Computed values

r2SCAN predicts that a regular Si-Si bond with added NH near the interface of SiO2 on relaxed Si0.25Ge0.75(001) (0.7 Å into the Si0.25Ge0.75 from interface 2) (remark: one site in one model; shallow levels aren't counted; a lower structure may be missing) has a charge state stable throughout the band gap of Si0.25Ge0.75 of 0.00 e.